{"formula": "BN", "sg": "F-43m", "case": "hydrogen interstitial, defects of charge +1 at 1 × 10²⁰ cm⁻³, no scattering by free electrons or holes", "xc": "PBEsol (partly with r2SCAN force constants) + T-matrix and Boltzmann transport", "remark": "the same calculation in r2SCAN missed its lab check on dopants that give free carriers; the defect's scattering is probably a little low; from a small supercell, whose images affect the defect strongly; rough, as an atom is too loosely held to be harmonic", "average rate of phonon scattering by defects at 3 THz [ns⁻¹]": 0.53, "average rate of phonon scattering by defects at 4 THz [ns⁻¹]": 2.5, "average rate of phonon scattering by defects at 6 THz [ns⁻¹]": 88, "average rate of phonon scattering by defects at 8 THz [ns⁻¹]": 87, "average rate of phonon scattering by defects at 12 THz [ns⁻¹]": 79, "average rate of phonon scattering by defects at 16 THz [ns⁻¹]": 45}
{"formula": "wurtzite AlN", "sg": "P63mc", "case": "Ca on Al's site, charge -1, no free-carrier scattering, 1e20 defects/cm³", "xc": "PBEsol (partly with r2SCAN force constants) + T-matrix and Boltzmann transport", "remark": "the same calculation in r2SCAN missed its lab check on dopants that give free carriers; the defect's scattering is probably a little low", "average rate of phonon scattering by defects at 2 THz [ns⁻¹]": 0.95, "average rate of phonon scattering by defects at 3 THz [ns⁻¹]": 8.7, "average rate of phonon scattering by defects at 4 THz [ns⁻¹]": 110, "average rate of phonon scattering by defects at 6 THz [ns⁻¹]": 130, "average rate of phonon scattering by defects at 8 THz [ns⁻¹]": 90, "average rate of phonon scattering by defects at 12 THz [ns⁻¹]": 53}
{"formula": "diamond-cubic Ge", "sg": "Fd-3m", "case": "Ru on Ge's site, neutral, 1e20 defects/cm³", "xc": "r2SCAN + T-matrix and Boltzmann transport", "remark": "this method missed its lab check", "average rate of phonon scattering by defects at 0.5 THz [ns⁻¹]": 0.0086, "average rate of phonon scattering by defects at 1 THz [ns⁻¹]": 0.16, "average rate of phonon scattering by defects at 1.5 THz [ns⁻¹]": 1.2, "average rate of phonon scattering by defects at 2 THz [ns⁻¹]": 18, "average rate of phonon scattering by defects at 3 THz [ns⁻¹]": 41, "average rate of phonon scattering by defects at 4 THz [ns⁻¹]": 9.0}
{"formula": "4H-SiC", "sg": "P63mc", "case": "Mo on C's site, 4H polytype, hexagonal (h) C site, neutral, Mo relaxed off the site, like an interstitial beside a vacancy, 1e20 defects/cm³", "xc": "PBEsol (partly with r2SCAN force constants) + T-matrix and Boltzmann transport", "remark": "the same calculation in r2SCAN missed its lab check; from a small supercell, whose images affect the defect strongly", "average rate of phonon scattering by defects at 2 THz [ns⁻¹]": 1.4, "average rate of phonon scattering by defects at 3 THz [ns⁻¹]": 11, "average rate of phonon scattering by defects at 4 THz [ns⁻¹]": 81, "average rate of phonon scattering by defects at 6 THz [ns⁻¹]": 260, "average rate of phonon scattering by defects at 8 THz [ns⁻¹]": 200, "average rate of phonon scattering by defects at 12 THz [ns⁻¹]": 180}
{"formula": "diamond (C)", "case": "aluminum interstitial, 1 × 10²⁰ cm⁻³ defects in the +2 charge state, 1 unpaired electron each, excluding scattering by free carriers", "xc": "r2SCAN + T-matrix and Boltzmann transport", "remark": "this method missed its lab check on dopants that give free carriers; leaves out scattering by the defect's spin or reorientation", "average rate of phonon scattering by defects at 4 THz [ns⁻¹]": 1.0, "average rate of phonon scattering by defects at 6 THz [ns⁻¹]": 7.5, "average rate of phonon scattering by defects at 8 THz [ns⁻¹]": 61, "average rate of phonon scattering by defects at 12 THz [ns⁻¹]": 270, "average rate of phonon scattering by defects at 16 THz [ns⁻¹]": 200, "average rate of phonon scattering by defects at 24 THz [ns⁻¹]": 200}
{"formula": "β-Si3N4", "case": "zinc interstitial, defects of charge +2 at 1 × 10²⁰ cm⁻³, no scattering by free electrons or holes", "xc": "HSE06 (partly with r2SCAN force constants) + T-matrix and Boltzmann transport", "remark": "the same calculation in r2SCAN missed its lab check on dopants that give free carriers; the defect's scattering is probably a little low; this method makes the pure crystal's conductivity far too high; rough, as an atom is too loosely held to be harmonic", "average rate of phonon scattering by defects at 2 THz [ns⁻¹]": 0.87, "average rate of phonon scattering by defects at 3 THz [ns⁻¹]": 6.8, "average rate of phonon scattering by defects at 4 THz [ns⁻¹]": 89, "average rate of phonon scattering by defects at 6 THz [ns⁻¹]": 44, "average rate of phonon scattering by defects at 8 THz [ns⁻¹]": 48, "average rate of phonon scattering by defects at 12 THz [ns⁻¹]": 51}
{"formula": "ZB InAs", "case": "lithium dopant on an indium site, defects of charge -2 at 1 × 10²⁰ cm⁻³, no scattering by free electrons or holes", "xc": "PBEsol (partly with r2SCAN force constants) + T-matrix and Boltzmann transport", "remark": "the same calculation in r2SCAN missed its lab check on dopants that give free carriers; the defect's scattering is probably a little low; the change in the bonds probably reaches beyond the atoms calculated; the host's gap nearly or wholly closes in this functional", "average rate of phonon scattering by defects at 0.5 THz [ns⁻¹]": 0.37, "average rate of phonon scattering by defects at 1 THz [ns⁻¹]": 18, "average rate of phonon scattering by defects at 1.5 THz [ns⁻¹]": 58, "average rate of phonon scattering by defects at 2 THz [ns⁻¹]": 68}
{"formula": "cubic BAs", "sg": "F-43m", "case": "gallium dopant on a boron site, neutral charge state, defect density 1×10²⁰ cm⁻³", "xc": "PBEsol (partly with r2SCAN force constants) + T-matrix and Boltzmann transport", "remark": "the same calculation in r2SCAN missed its lab check", "average rate of phonon scattering by defects at 1.5 THz [ns⁻¹]": 0.31, "average rate of phonon scattering by defects at 2 THz [ns⁻¹]": 1.3, "average rate of phonon scattering by defects at 3 THz [ns⁻¹]": 44, "average rate of phonon scattering by defects at 4 THz [ns⁻¹]": 91, "average rate of phonon scattering by defects at 6 THz [ns⁻¹]": 46, "average rate of phonon scattering by defects at 8 THz [ns⁻¹]": 23}